Computed values

## Pd2GeSi(100) (Pmn21, No. 31), 3.5 Å thick
PET-OMAD-S (machine-learned potential) results
E_surf: 1.29 J/m²

## VTiC2(10-10) (R-3m, No. 166), 4.3 Å thick
MACE-MPA-0 (machine-learned potential) results
E_surf: 3.62 J/m²

## Mg5Ge(10-10) (R32, No. 155), 4.7 Å thick
DFT (PBEsol) results
remark: doubtful: it includes the strain energy of another functional's geometry
E_surf: 0.82 J/m²

## W2Ti(010) (Cmmm, No. 65), 13.5 Å thick
DFT (r2SCAN) results
E_surf: 2.87 J/m²

## CrTi3N4(010) (C2/m, No. 12), 7.4 Å thick
DFT (r2SCAN) results
remark: doubtful: it includes the strain energy of another functional's geometry
E_surf: 2.78 J/m²

## CGeSi6(11-20) (P3m1, No. 156), 7.4 Å thick
PET-MAD-S 1.6 (machine-learned potential) results
E_surf: 0.96 J/m²

## NiCoSi4(101) (P4/mmm, No. 123), 9.2 Å thick
PET-OMat-S (machine-learned potential) results
E_surf: 1.31 J/m²

## wurtzite AlN(11-20), 7.8 Å thick
DFT (PBE) results
E_surf: 2.22 J/m²